Computed values

We ran DFT-LDA on Ba₂P [R3̄m] (remark: without LO-TO splitting) and found that its top zone-centre optical mode is 207 cm-1.